Compound; Symmetry; Functional; Result
La2PtZn3; Pmm2, no. 25; r2SCAN; "Re(ε) at 633 nm -9.7; ε2 at 633 nm 11"
Li2MnCr2Ti2(PO4)6; P-1; r2SCAN+U; "3d-projected electron count per Mn site in the occupied bands 5.1; Mn 3d-band center vs. VBM (occupied states) -2.16 eV; 3d-projected electron count per Cr site in the occupied bands 4.0; Cr 3d-band center vs. VBM (occupied states) -2.26 eV; 3d-projected electron count per Ti site in the occupied bands 1.9; Ti 3d-band center vs. VBM (occupied states) -4.65 eV"